Simulation summary

Task: estimate the DFT (r2SCAN) result for TlZrS2 (P6_3/mmc).
Answer: density 6.18 g cm⁻³, decomposition energy ΔEd (compound minus competing phases) 27 meV/atom, cohesive energy (E_coh) 4.78 eV/atom and total DOS at the Fermi energy 0.52 per eV per atom

Task: estimate the DFT (r2SCAN) result for SnSbTe (P3m1).
Answer: density 6.77 g cm⁻³, decomposition energy ΔEd (compound minus competing phases) 183 meV/atom, cohesive energy (E_coh) 2.68 eV/atom and total DOS at the Fermi energy 0.52 per eV per atom

Task: estimate the r2SCAN+rVV10 result for Be(BF4)F (Cc).
Answer: density 2.41 g cm⁻³ and cohesive energy (E_coh) 5.31 eV/atom

Q: What does DFT (r2SCAN) give for NaRhP (P4/nmm)?
A: The density is 4.96 g cm⁻³, the cohesive energy (E_coh) is 3.99 eV/atom and the total DOS at the Fermi energy is 0.66 per eV per atom.

Q: What does rev-vdW-DF2 give for mitrofanovite Pt3Te4 (R-3m)?
A: The density is 10.90 g cm⁻³, the decomposition energy ΔEd (compound minus competing phases) is -8 meV/atom and the total DOS at the Fermi energy is 0.33 per eV per atom.

Q: What does DFT (r2SCAN) give for CaTiN2 (I-42d)?
A: The density is 3.37 g cm⁻³, the decomposition energy ΔEd (compound minus competing phases) is 80 meV/atom and the cohesive energy (E_coh) is 5.65 eV/atom.

Task: estimate the DFT (r2SCAN) result for Zr4OsCu (I422).
Answer: density 8.73 g cm⁻³, decomposition energy ΔEd (compound minus competing phases) 37 meV/atom, cohesive energy (E_coh) 6.03 eV/atom and total DOS at the Fermi energy 1.22 per eV per atom

Q: What does r2SCAN+rVV10 give for NaBaP (P6_3/mmc)?
A: The density is 3.77 g cm⁻³, the decomposition energy ΔEd (compound minus competing phases) is 53 meV/atom and the cohesive energy (E_coh) is 3.25 eV/atom.